PtCuSn2 [Pnnm]; MACE-MPA-0 (machine-learned potential); bulk modulus B_0: 98 GPa
Mg₂ZnCd₃O₆ [Cm]; PBEsol; bulk modulus B_0: 112 GPa
IrNiSi₂ [Pmm2]; MACE-MPA-0 (machine-learned potential); bulk modulus B_0: 175 GPa
LaBi₂Pb [P4/mmm]; MACE-MPA-0 (machine-learned potential); bulk modulus B_0: 50 GPa
AgTeSe₂ [I4/mmm]; MACE-MPA-0 (machine-learned potential); bulk modulus B_0: 58 GPa
AlIn₂GaTe₃Se [Immm]; SevenNet-l3i5 (machine-learned potential); bulk modulus B_0: 38 GPa
Sc₂In₂Al₃GaN₈ [C2/m]; PET-MAD-S 1.6 (machine-learned potential); bulk modulus B_0: 230 GPa
CsBa [Pm3̄m]; PBE; bulk modulus B_0: 9 GPa
ordered Si₀.₅Ge₀.₅C [P4̄m2]; r2SCAN; bulk modulus B_0: 212 GPa
Zn8Se2Te3S3 [Pm]; PET-MAD-S 1.6 (machine-learned potential); bulk modulus B_0: 59 GPa
TaTiZnSi [Fmmm]; MACE-MPA-0 (machine-learned potential); bulk modulus B_0: 170 GPa
Na2TaNbO6 [Fm-3m]; MACE-MPA-0+D3(BJ) (machine-learned potential); bulk modulus B_0: 188 GPa
MgZnGeO₄ [C2/m]; MACE-MPA-0 (machine-learned potential); bulk modulus B_0: 109 GPa
In₂Ga₃AlAsP₅ [P1]; PET-MAD-S 1.6+D3(BJ) (machine-learned potential); bulk modulus B_0: 74 GPa
ordered Zr₀.₇₅Ti₀.₂₅Li [I4mm]; PET-OMat-S (machine-learned potential); bulk modulus B_0: 28 GPa
Pt₃PdGe₂Si₂ [Pm]; PET-MAD-S 1.6 (machine-learned potential); bulk modulus B_0: 148 GPa